Simulation summary

crystal & case & theory & remark & result \\
\hline
a 3-atom Sb cluster on Mo(110) & lowest form found, unreacted with the surface & r²SCAN+rVV10 & this method missed its lab check & average adatom–adatom binding energy per atom of the cluster, isolated-adatom reference (positive = attractive) -0.16 eV; energy cost of splitting off one atom as an isolated adatom -0.24 eV; E$_b$/n relative to isolated gas-phase atoms (positive = bound) 4.71 eV \\
a 4-atom Au cluster on Ti(0001) & lowest form found, unreacted with the surface & RPBE & the same calculation in r2SCAN+rVV10 missed its lab check; the slab's magnetism may be an artefact & average adatom–adatom binding energy per atom of the cluster, isolated-adatom reference (positive = attractive) 0.01 eV; energy cost of splitting off one atom as an isolated adatom 0.09 eV; excess energy per atom relative to the bulk metal -1.20 eV; E$_b$/n relative to isolated gas-phase atoms (positive = bound) 3.65 eV; energy cost of dividing into two surface-bound clusters with 2 and 2 atoms 0.13 eV \\
Ru_4 on clean W-terminated WC(0001) & lowest-energy isomer identified, without surface reaction & PBEsol & the same calculation in r2SCAN+rVV10 missed its lab check; a larger cell may hold a lower, longer shape & average adatom–adatom binding energy per atom of the cluster, isolated-adatom reference (positive = attractive) 0.24 eV; energy cost of splitting off one atom as an isolated adatom 0.30 eV; excess energy per atom relative to the bulk metal 0.50 eV; E$_b$/n relative to isolated gas-phase atoms (positive = bound) 7.26 eV; energy cost of dividing into two surface-bound clusters with 2 and 2 atoms 0.54 eV \\
Cu_3/ZnO(10$\bar{1}$0) (wurtzite, bare surface) & lowest-energy isomer identified, without surface reaction & r²SCAN+rVV10 & this method missed its lab check & average adatom–adatom binding energy per atom of the cluster, isolated-adatom reference (positive = attractive) 0.71 eV; energy cost of splitting off one atom as an isolated adatom 1.01 eV; excess energy per atom relative to the bulk metal 1.32 eV; E$_b$/n relative to isolated gas-phase atoms (positive = bound) 2.82 eV \\
supported W_4 cluster on bare β-phase Si$_3$N$_4$(0001) & lowest-energy isomer identified, without surface reaction & HSE06+D3(BJ)//r²SCAN+rVV10 & the same calculation in r2SCAN+rVV10 missed its lab check; the surface is metastable, as it has a lower form & average adatom–adatom binding energy per atom of the cluster, isolated-adatom reference (positive = attractive) -0.26 eV; E$_b$/n relative to isolated gas-phase atoms (positive = bound) 6.60 eV \\
Zn_6/AlN(10$\bar{1}$0) (clean surface) & lowest-energy isomer identified, without surface reaction & PBEsol & the same calculation in r2SCAN+rVV10 missed its lab check; a larger cell may hold a lower, longer shape & average adatom–adatom binding energy per atom of the cluster, isolated-adatom reference (positive = attractive) 0.23 eV; energy cost of splitting off one atom as an isolated adatom 0.10 eV; excess energy per atom relative to the bulk metal 0.39 eV; E$_b$/n relative to isolated gas-phase atoms (positive = bound) 1.19 eV; energy cost of dividing into two surface-bound clusters with 4 and 2 atoms 0.92 eV; energy cost of dividing into two surface-bound clusters with 3 and 3 atoms 1.03 eV \\
a 6-atom Cu cluster on TiN(111), with a full layer of O in the places of the next N & lowest form found, unreacted with the surface & PBEsol & the same calculation in r2SCAN+rVV10 missed its lab check; an idealized termination & average adatom–adatom binding energy per atom of the cluster, isolated-adatom reference (positive = attractive) 0.73 eV; energy cost of splitting off one atom as an isolated adatom 1.42 eV; excess energy per atom relative to the bulk metal 1.34 eV; E$_b$/n relative to isolated gas-phase atoms (positive = bound) 2.73 eV; energy cost of dividing into two surface-bound clusters with 4 and 2 atoms 2.25 eV; energy cost of dividing into two surface-bound clusters with 3 and 3 atoms 1.70 eV \\
In_6/MgO(100) (clean surface) & lowest-energy isomer identified, without surface reaction & rev-vdW-DF2 & the same calculation in r2SCAN+rVV10 missed its lab check & average adatom–adatom binding energy per atom of the cluster, isolated-adatom reference (positive = attractive) 1.09 eV; energy cost of splitting off one atom as an isolated adatom 1.50 eV; E$_b$/n relative to isolated gas-phase atoms (positive = bound) 1.80 eV; energy cost of dividing into two surface-bound clusters with 4 and 2 atoms 1.12 eV; energy cost of dividing into two surface-bound clusters with 3 and 3 atoms 2.02 eV \\